First-principles data

crystal	symmetry	system	theory	result
ZnCaK4Se4	I222	-	r²SCAN with independent particles and HSE06's gap, at 589 nm	refractive-index anisotropy Δn at 589 nm (when below the direct energy gap) 0.080; n at 589 nm (for ħω < direct Eg) 2.07
TcF7	Aea2	-	r²SCAN+rVV10 with independent particles and HSE06's gap, at 589 nm	refractive-index anisotropy Δn at 589 nm (when below the direct energy gap) 0.034; n at 589 nm (for ħω < direct Eg) 1.95
CuCaBO3	P21/m	-	r²SCAN+rVV10 with independent particles and HSE06's gap, at 589 nm	refractive-index anisotropy Δn at 589 nm (when below the direct energy gap) 0.328; n at 589 nm (for ħω < direct Eg) 2.03
CsF3	I4/mcm	-	r²SCAN with independent particles and HSE06's gap, at 589 nm	refractive-index anisotropy Δn at 589 nm (when below the direct energy gap) 0.515; n at 589 nm (for ħω < direct Eg) 1.77
W2Rb2O7	P21/c	-	r²SCAN with independent particles and HSE06's gap, at 589 nm	refractive-index anisotropy Δn at 589 nm (when below the direct energy gap) 0.087; n at 589 nm (for ħω < direct Eg) 2.04
KSbP2O8	R-3	-	r²SCAN with independent particles and HSE06's gap, at 589 nm	refractive-index anisotropy Δn at 589 nm (when below the direct energy gap) 0.054; n at 589 nm (for ħω < direct Eg) 1.64
BeLiP	P4/nmm	-	r²SCAN+rVV10 with independent particles and HSE06's gap, at 589 nm	refractive-index anisotropy Δn at 589 nm (when below the direct energy gap) 0.148; n at 589 nm (for ħω < direct Eg) 3.02
CdTiO3	Pnma	-	r²SCAN with independent particles and HSE06's gap, at 589 nm	refractive-index anisotropy Δn at 589 nm (when below the direct energy gap) 0.021; n at 589 nm (for ħω < direct Eg) 2.47
cubic WSnO4	-	-	r²SCAN+rVV10 with independent particles and HSE06's gap, at 589 nm	refractive-index anisotropy Δn at 589 nm (when below the direct energy gap) 0.000; n at 589 nm (for ħω < direct Eg) 2.18
Nb2Sb3O11B	P-1	-	r²SCAN with independent particles and HSE06's gap, at 589 nm	refractive-index anisotropy Δn at 589 nm (when below the direct energy gap) 0.060; n at 589 nm (for ħω < direct Eg) 2.27
TaCuLi2S4	P-42m	-	r²SCAN with independent particles and HSE06's gap, at 589 nm	refractive-index anisotropy Δn at 589 nm (when below the direct energy gap) 0.201; n at 589 nm (for ħω < direct Eg) 2.14
KBr2Cl	P4/mmm	gap: HSE06, wavelength: 589, thickness: 500	r²SCAN+rVV10 with independent particles and HSE06's gap, at 589 nm	refractive-index anisotropy Δn at 589 nm (when below the direct energy gap) 1.236
tausonite (TiSrO3)	-	-	r²SCAN with independent particles and HSE06's gap, at 589 nm	refractive-index anisotropy Δn at 589 nm (when below the direct energy gap) 0.000; n at 589 nm (for ħω < direct Eg) 2.32
Cd2CSe2Br4	P2/m	-	r²SCAN+rVV10 with independent particles and HSE06's gap, at 589 nm	refractive-index anisotropy Δn at 589 nm (when below the direct energy gap) 0.728; n at 589 nm (for ħω < direct Eg) 2.19
Sr4LiB3N6	Im-3m	-	r²SCAN with independent particles and HSE06's gap, at 589 nm	refractive-index anisotropy Δn at 589 nm (when below the direct energy gap) 0.000; n at 589 nm (for ħω < direct Eg) 2.03
Rb2Pd3S4	Fmmm	-	r²SCAN+rVV10 with independent particles and HSE06's gap, at 589 nm	refractive-index anisotropy Δn at 589 nm (when below the direct energy gap) 0.275; n at 589 nm (for ħω < direct Eg) 2.89
Zr3Al4Zn3N10	R3m	gap: HSE06, wavelength: 589, thickness: 500	r²SCAN with independent particles and HSE06's gap, at 589 nm	refractive-index anisotropy Δn at 589 nm (when below the direct energy gap) 0.093
Ba3GeS5	Pnma	-	r²SCAN+rVV10 with independent particles and HSE06's gap, at 589 nm	refractive-index anisotropy Δn at 589 nm (when below the direct energy gap) 0.049; n at 589 nm (for ħω < direct Eg) 2.33
K2O2	Cmce	-	r²SCAN with independent particles and HSE06's gap, at 589 nm	refractive-index anisotropy Δn at 589 nm (when below the direct energy gap) 0.116; n at 589 nm (for ħω < direct Eg) 1.59
TiSnOF4	P4	-	r²SCAN with independent particles and HSE06's gap, at 589 nm	refractive-index anisotropy Δn at 589 nm (when below the direct energy gap) 0.225; n at 589 nm (for ħω < direct Eg) 1.80
Sn2KBr5	I4/mcm	-	r²SCAN+rVV10 with independent particles and HSE06's gap, at 589 nm	refractive-index anisotropy Δn at 589 nm (when below the direct energy gap) 0.123; n at 589 nm (for ħω < direct Eg) 2.38
C3N4	P-6m2	-	r²SCAN+rVV10 with independent particles and HSE06's gap, at 589 nm	refractive-index anisotropy Δn at 589 nm (when below the direct energy gap) 0.770; n at 589 nm (for ħω < direct Eg) 2.19
W2Sb3O12B	P1	-	r²SCAN with independent particles and HSE06's gap, at 589 nm	refractive-index anisotropy Δn at 589 nm (when below the direct energy gap) 0.093; n at 589 nm (for ħω < direct Eg) 2.16
BaAsS3	P21/c	-	r²SCAN with independent particles and HSE06's gap, at 589 nm	refractive-index anisotropy Δn at 589 nm (when below the direct energy gap) 0.052; n at 589 nm (for ħω < direct Eg) 2.38